Calculated properties

- gas-phase reaction SiMe(OMe)3 + NH3 → SiMe(NH2)(OMe)2 + MeOH: CCSD(T)//PBE0-D3(BJ) (remark: not checked against measurements) reaction enthalpy at 298 K 50.5 kJ/mol
- the gas-phase reaction MoO2Cl2 + H2O → MoO2Cl(OH) + HCl: ωB97M-V//PBE0-D3(BJ) (remark: not checked against measurements) reaction enthalpy at 298 K 20.8 kJ/mol, Gibbs energy of reaction at 298 K and 1 bar 19 kJ/mol, Gibbs energy of reaction at 500 K and 1 bar 17 kJ/mol, Gibbs energy of reaction at 700 K and 1 bar 15 kJ/mol
- the gas-phase reaction C2H6 → C2H5 + H: optB88-vdW//PBE0-D3(BJ) (remark: not checked against measurements) reaction enthalpy at 298 K 414.0 kJ/mol
- vapor-phase conversion of SiHCl3 and AlI3 into SiCl3I and AlHI2 by exchange of ligands: PW6B95-D3(BJ)//ωB97X-D3(BJ) (remark: not checked against measurements) reaction enthalpy at 298 K 71.7 kJ/mol
- ZnCl2 + SiH2Cl2 → Zn(SiHCl2)Cl + HCl (silylation, gas phase): PW6B95-D3(BJ)//ωB97X-D3(BJ) (remark: not checked against measurements) reaction enthalpy at 298 K 89.4 kJ/mol
- gas-phase insertion Ti(N(CH3)2)2Cl2 + SiH2 → Ti(N(CH3)2)2(SiH2Cl)Cl: PBE0-D3(BJ)//ωB97X-D3(BJ) (remark: the same calculation in ωB97M-V missed its lab check on transition metals' reaction enthalpies) reaction enthalpy at 298 K -167.8 kJ/mol
- gas-phase reaction between MoO2Cl2 and CH3OH yielding the addition product MoO(CH3O)(OH)Cl2: r²SCAN-D4//ωB97X-D3(BJ) (remark: not checked against measurements) reaction enthalpy at 298 K -42.1 kJ/mol
- gas-phase reaction Al(C2H5)I2 → AlI2 + C2H5: ωB97M(2)//PBE0-D3(BJ) (remark: not checked against measurements) reaction enthalpy at 298 K 317.7 kJ/mol
- gas-phase reaction SiBr2(CH3)2 → SiBr2CH3 + CH3: ωB97M(2)//PBE0-D3(BJ) (remark: not checked against measurements) reaction enthalpy at 298 K 389.6 kJ/mol
- protonolysis reaction CoCl2(g) + N2H4(g) → Co(NH2NH)Cl(g) + HCl(g): PW6B95-D3(BJ)//ωB97X-D3(BJ) (remark: the same calculation in ωB97M-V missed its lab check on transition metals' reaction enthalpies) reaction enthalpy at 298 K 67.2 kJ/mol
- MoOF4 + SiCl2 → MoO(SiCl2F)F3 (insertion, gas phase): PBE0-D3(BJ)//ωB97X-D3(BJ) (remark: the same calculation in ωB97M-V missed its lab check on transition metals' reaction enthalpies) reaction enthalpy at 298 K -186.3 kJ/mol
- the gas-phase reaction Ta(NtBu)(NEt2)3 + HF → Ta(NtBu)F(NEt2)2 + HNEt2: PBE0-D3(BJ) (remark: not checked against measurements) reaction enthalpy at 298 K -90.0 kJ/mol, reaction entropy at 298 K and 1 bar 52 J/(mol K)
- gas-phase oxidative addition Ir(EtCp) + HCl → IrH(EtCp)Cl: r²SCAN-D4//ωB97X-D3(BJ) (remark: the same calculation in ωB97M-V missed its lab check on transition metals' reaction enthalpies; strong spin-orbit coupling is left out) reaction enthalpy at 298 K -355.8 kJ/mol
- gas-phase reaction Ti(N(CH3)2)4 + cyclo[NHSiH2NHSiH2] → Ti(cyclo[NSiH2NHSiH2])(N(CH3)2)3 + HN(CH3)2, second reactant: a molecular model of a silazane ring of two Si; surface modeled: silicon nitride: PBE0-D3(BJ)//ωB97X-D3(BJ) (remark: not checked against measurements; a structure keeps a stray imaginary mode) reaction enthalpy at 298 K -28.3 kJ/mol
- the gas-phase reaction CHCF → CHC + F: r²SCAN-D4//PBE0-D3(BJ) (remark: not checked against measurements) reaction enthalpy at 298 K 539.2 kJ/mol
- the gas-phase ligand exchange MoO2F2 + AlCl3 → MoO2ClF + AlCl2F: r²SCAN-D4//ωB97X-D3(BJ) (remark: not checked against measurements) reaction enthalpy at 298 K -22.4 kJ/mol
- gas-phase reaction Si2Cl6 → SiCl2SiCl3 + Cl: r²SCAN+rVV10//PBE0-D3(BJ) (remark: not checked against measurements) reaction enthalpy at 298 K 437.9 kJ/mol
- gas-phase reaction HfCpCl3 + Si(NH2)(OSiH3)3 → Hf(NH2)CpCl2 + SiCl(OSiH3)3, second reactant: a molecular model of an amino group on oxide; surface modeled: silicon oxynitride: r²SCAN-D4//ωB97X-D3(BJ) (remark: not checked against measurements) reaction enthalpy at 298 K 53.5 kJ/mol
- the gas-phase reaction Ru(EtCp)(dmpd) + Si(OH)(NH2)3 → Ru(OSi(NH2)3)(dmpd) + EtCpH, second reactant: a molecular model of a silanol on nitride; surface modeled: silicon nitride; EtCpH: 1-ethylcyclopentadiene, dmpd: 2,4-dimethylpentadienyl: PBE0-D3(BJ)//ωB97X-D3(BJ) (remark: not checked against measurements; the new group bends back onto the metal, which a surface may not allow) reaction enthalpy at 298 K 159.1 kJ/mol
- gas-phase reaction Al(CH3)2Cl → Al(CH3) + CH3Cl: PBE0-D3(BJ) (remark: not checked against measurements) reaction enthalpy at 298 K 348.5 kJ/mol, reaction entropy at 298 K and 1 bar 118 J/(mol K)
- gas-phase reaction between MoO2Cl2 and CH4 yielding the addition product Mo(CH3O)(OH)Cl2: PW6B95-D3(BJ)//ωB97X-D3(BJ) (remark: not checked against measurements) reaction enthalpy at 298 K 107.0 kJ/mol
- the gas-phase ligand exchange RuF5 + Si2H6 → RuHF4 + SiH3SiH2F: PW6B95-D3(BJ)//ωB97X-D3(BJ) (remark: not checked against measurements) reaction enthalpy at 298 K -202.2 kJ/mol
- the gas-phase reaction Ge(NMe2)4 + H2O → Ge(NMe2)3(OH) + HNMe2: ωB97M-V//PBE0-D3(BJ) (remark: not checked against measurements) reaction enthalpy at 298 K -20.4 kJ/mol, Gibbs energy of reaction at 298 K and 1 bar -35 kJ/mol, Gibbs energy of reaction at 500 K and 1 bar -46 kJ/mol, Gibbs energy of reaction at 700 K and 1 bar -56 kJ/mol
- vapor-phase conversion of NbBr5 and AlH3 into NbHBr4 and AlH2Br by exchange of ligands: ωB97M-V//ωB97X-D3(BJ) (remark: not checked against measurements) reaction enthalpy at 298 K -75.7 kJ/mol, Gibbs energy of reaction at 100 °C and 1 bar -86.0 kJ/mol, Gibbs energy of reaction at 200 °C and 1 bar -88.9 kJ/mol, Gibbs energy of reaction at 300 °C and 1 bar -91.8 kJ/mol, Gibbs energy of reaction at 400 °C and 1 bar -94.6 kJ/mol
- gas-phase reaction GeCl3(NEtMe) → GeCl3(NHMe) + C2H4: CCSD(T)//PBE0-D3(BJ) (remark: not checked against measurements) reaction enthalpy at 298 K 77.8 kJ/mol
- the gas-phase reaction AlCl2(NEtMe) → AlHCl2 + MeN=CHMe: ωB97M(2)//PBE0-D3(BJ) (remark: not checked against measurements) reaction enthalpy at 298 K 164.0 kJ/mol
- gas-phase reaction between MoO2I2 and H2O yielding the addition product MoO(OH)2I2: CCSD(T)//ωB97X-D3(BJ) (remark: not checked against measurements) reaction enthalpy at 298 K 19.7 kJ/mol
- gas-phase reaction Al(CH3CH(CH2)CH3)2(N(CH3)2) → Al(CH3CH(CH2)CH3)(CH3CHCH2)(N(CH3)2) + CH3: r²SCAN-D4//PBE0-D3(BJ) (remark: not checked against measurements) reaction enthalpy at 298 K 294.6 kJ/mol
- gas-phase reaction TaCl4(NHtBu) → TaCl4(NH2) + Me2C=CH2: CCSD(T)//PBE0-D3(BJ) (remark: not checked against measurements) reaction enthalpy at 298 K 66.5 kJ/mol
- gas-phase reaction cyclo[C(CH2CH3)CH2CH2CHCHCH] → cyclo[C(CH2CH3)CH2CHCHCHCH] + H: r²SCAN+rVV10//PBE0-D3(BJ) (remark: not checked against measurements) reaction enthalpy at 298 K 285.7 kJ/mol
- gas-phase reaction SeH(NHMe) → Se + MeNH2: ωB97M-V//PBE0-D3(BJ) (remark: not checked against measurements) reaction enthalpy at 298 K 113.8 kJ/mol, Gibbs energy of reaction at 298 K and 1 bar 78 kJ/mol, Gibbs energy of reaction at 500 K and 1 bar 54 kJ/mol, Gibbs energy of reaction at 700 K and 1 bar 31 kJ/mol
- gas-phase reaction TaMe5 + H2O → TaMe4(OH) + CH4: ωB97M-V//PBE0-D3(BJ) (remark: not checked against measurements) reaction enthalpy at 298 K -171.0 kJ/mol, Gibbs energy of reaction at 298 K and 1 bar -173 kJ/mol, Gibbs energy of reaction at 500 K and 1 bar -173 kJ/mol, Gibbs energy of reaction at 700 K and 1 bar -173 kJ/mol